Simulation summary

Q: What does r²SCAN give for CoCuHfRh (Pmmm)?
A: The Fermi-level density of states is 0.39 per eV per atom.

Task: estimate the r²SCAN result for ZrTi3Sb2P2 (P3m1).
Answer: Fermi-level density of states 0.32 per eV per atom

Task: estimate the r²SCAN result for CaRh3Si7 (R-3c).
Answer: Fermi-level density of states 0.23 per eV per atom

Q: What does r²SCAN give for BiMgPtO6 (P42nm)?
A: The Fermi-level density of states is 0.20 per eV per atom.

Q: What does r²SCAN+rVV10 give for Bi3LaY2 (Immm)?
A: The Fermi-level density of states is 0.11 per eV per atom.

Task: estimate the r²SCAN+U result for 6H-BaCrO3.
Answer: Fermi-level density of states 0.20 per eV per atom

Task: estimate the r²SCAN result for Cu4MgTiZn2 (P4/mmm).
Answer: Fermi-level density of states 0.42 per eV per atom

Q: What does r²SCAN give for MoNi4V (C2/m)?
A: The Fermi-level density of states is 0.70 per eV per atom.

Q: What does r²SCAN give for Al12FeV (Amm2)?
A: The Fermi-level density of states is 0.31 per eV per atom.

Task: estimate the r²SCAN+rVV10 result for CaBi3S6 (P21/m).
Answer: Fermi-level density of states 0.33 per eV per atom

Task: estimate the r²SCAN result for Ba3Ga2Pt4 (C2/m).
Answer: Fermi-level density of states 0.40 per eV per atom

Q: What does r²SCAN give for TaRuRhPt (Pmmm)?
A: The Fermi-level density of states is 0.44 per eV per atom.

Q: What does r²SCAN give for Ge4Ni4Sc3 (Immm)?
A: The Fermi-level density of states is 0.47 per eV per atom.

Q: What does r²SCAN give for SrAgGa6 (P4/mmm)?
A: The Fermi-level density of states is 0.26 per eV per atom.

Q: What does r²SCAN give for Fe3MgP4Ru3 (P-6m2)?
A: The Fermi-level density of states is 0.40 per eV per atom.

Q: What does r²SCAN give for Ca2CeN4Ta (P2/m)?
A: The Fermi-level density of states is 0.36 per eV per atom.

Task: estimate the r²SCAN+rVV10 result for AgBi4S7 (Cm).
Answer: Fermi-level density of states 0.36 per eV per atom

Task: estimate the r²SCAN result for AlGeRu2 (Pmma).
Answer: Fermi-level density of states 0.49 per eV per atom

Q: What does r²SCAN give for Ba3Au3Sn8 (C2/m)?
A: The Fermi-level density of states is 0.30 per eV per atom.

Q: What does r²SCAN give for Al3AuIrNiZr3 (P-6)?
A: The Fermi-level density of states is 0.25 per eV per atom.

Task: estimate the r²SCAN result for La2Pd3Si2 (C2/m).
Answer: Fermi-level density of states 0.51 per eV per atom

Q: What does r²SCAN give for CaAu8Bi3 (R3m)?
A: The Fermi-level density of states is 0.25 per eV per atom.

Q: What does r²SCAN give for In2PdZr (Cmcm)?
A: The Fermi-level density of states is 0.61 per eV per atom.

Q: What does r²SCAN+rVV10 give for Bi3MnSe6 (P21/m)?
A: The Fermi-level density of states is 0.33 per eV per atom.

Task: estimate the r²SCAN result for CoSrY3 (Pm-3m).
Answer: Fermi-level density of states 0.95 per eV per atom

Q: What does r²SCAN give for Ni19Pr5 (R-3m)?
A: The Fermi-level density of states is 0.70 per eV per atom.

Q: What does r²SCAN give for Rh6Sc5Zr (Cmmm)?
A: The Fermi-level density of states is 0.50 per eV per atom.

Q: What does r²SCAN give for CoPt8W2 (C2/m)?
A: The Fermi-level density of states is 0.74 per eV per atom.

Q: What does r²SCAN give for Fe6SnV (P4/mmm)?
A: The Fermi-level density of states is 0.70 per eV per atom.

Q: What does r²SCAN give for In4Mg3Pt4 (Immm)?
A: The Fermi-level density of states is 0.36 per eV per atom.

Task: estimate the r²SCAN result for FeNi3 (Imm2).
Answer: Fermi-level density of states 1.05 per eV per atom

Q: What does r²SCAN give for NiY2 (Pnma)?
A: The Fermi-level density of states is 1.07 per eV per atom.